Computed values

amorphous organosilicate dielectric (SiCOH) with a CH₂ bridge fraction of 0.25 (model composition Si₃₂C₁₆O₄₈H₃₂), one NO molecule, at one cell's bottleneck, in a ring of 8 Si, 2 C and 6 O atoms, centred 1.35 Å from the nearest atom of the undisturbed glass, closest contact O to H 2.33 Å by r2SCAN on r2SCAN+rVV10 geometries (remark: not checked against measurements; the glass is a bond-switching model; the search can miss sites where the gas takes an electron or reacts) => barrier to permeation (highest point of the easiest path through the glass, relative to the free gas) 0.56 eV
phosphosilicate glass (PSG) with P:Si = 1:8 (Si₃₂P₄O₇₄ model), one CO molecule by rev-vdW-DF2 on r2SCAN+rVV10 geometries (remark: not checked against measurements; the glass is a bond-switching model; in some cells what the saddle joins is unconfirmed, or the top is approximate, as no saddle converged) => barrier to permeation (highest point of the easiest path through the glass, relative to the free gas, median over 5 cells) 0.90 eV, barrier to diffusion (highest point of the easiest path through the glass, relative to the lowest site, median over 5 cells) 1.21 eV
a-SiCN:H (21 at.% H, Si₄₆N₃₂C₂₆H₂₈), one CH4 molecule, at one cell's bottleneck, in a ring of 11 Si, 5 C and 6 N atoms, centred 1.82 Å from the nearest atom of the undisturbed glass, closest contact H to H 1.73 Å by r2SCAN+rVV10 (remark: not checked against measurements; the glass is a bond-switching model; for the intact gas, which may also react with the glass) => barrier to permeation (highest point of the easiest path through the glass, relative to the free gas) 0.99 eV, zero-point correction to the barrier to permeation 0.12 eV
amorphous Si₃₆O₇₅H₆ cell representing SiO₂ with one OH per six silicon atoms, one NH3 molecule by PBE0-D3(BJ) on r2SCAN+rVV10 geometries (remark: not checked against measurements; the glass is a bond-switching model; in some cells what the saddle joins is unconfirmed, or the barrier is only a lower bound for its path, or a lower path may be missing, or one of the path's saddles is unconfirmed, so the barrier may be too low) => barrier to permeation (highest point of the easiest path through the glass, relative to the free gas, median over 5 cells) 0.26 eV, barrier to diffusion (highest point of the easiest path through the glass, relative to the lowest site, median over 5 cells) 0.99 eV
non-crystalline SiOCN with 11 atom % H (represented by Si₄₀O₄₀N₁₈C₁₀H₁₄), one triplet O2 molecule, at one cell's bottleneck, in a ring of 9 Si, 2 C, 4 N and 3 O atoms, centred 1.97 Å from the nearest atom of the undisturbed glass, closest contact O to H 2.37 Å by rev-vdW-DF2 on r2SCAN+rVV10 geometries (remark: not checked against measurements; the glass is a bond-switching model; the search can miss sites where the gas takes an electron or reacts) => barrier to permeation (highest point of the easiest path through the glass, relative to the free gas) 0.87 eV, barrier to diffusion (highest point of the easiest path through the glass, relative to the lowest site) 1.17 eV
Si₂₇C₁₈O₄₅H₅₄ supercell representing low-k OSG (SiCOH) with 2 terminal methyls per 3 Si, one Kr atom, at one cell's bottleneck, centred 1.78 Å from the nearest atom of the undisturbed glass, closest contact Kr to H 2.72 Å by r2SCAN+rVV10 (remark: not checked against measurements; the glass is a bond-switching model; one of the path's saddles is unconfirmed, so the barrier may be too low) => barrier to permeation (highest point of the easiest path through the glass, relative to the free gas) 0.25 eV, barrier to diffusion (highest point of the easiest path through the glass, relative to the lowest site) 0.50 eV, zero-point correction to the barrier to permeation 0.01 eV
BPSG oxide with atomic ratios B/Si = 3/14 and P/Si = 2/14 (simulation cell Si₂₈B₆P₄O₇₅), one triplet O2 molecule by r2SCAN+rVV10 (remark: not checked against measurements; the glass is a bond-switching model; the search can miss sites where the gas takes an electron or reacts) => barrier to permeation (highest point of the easiest path through the glass, relative to the free gas, median over 5 cells) 0.46 eV, barrier to permeation with zero-point energy (highest point of the easiest path through the glass, relative to the free gas, median over 5 cells) 0.51 eV, barrier to diffusion (highest point of the easiest path through the glass, relative to the lowest site, median over 5 cells) 0.71 eV, barrier to diffusion with zero-point energy (highest point of the easiest path through the glass, relative to the lowest site, median over 5 cells) 0.73 eV
amorphous Si₃₆F₈O₆₈ representing fluorosilicate glass (SiOF) with 7 at.% F, one Ne atom, at one cell's bottleneck, in a ring of 11 Si and 11 O atoms, centred 2.17 Å from the nearest atom of the undisturbed glass, closest contact Ne to O 2.53 Å by r2SCAN on r2SCAN+rVV10 geometries (remark: not checked against measurements; the glass is a bond-switching model) => barrier to permeation (highest point of the easiest path through the glass, relative to the free gas) 0.26 eV, barrier to diffusion (highest point of the easiest path through the glass, relative to the lowest site) 0.33 eV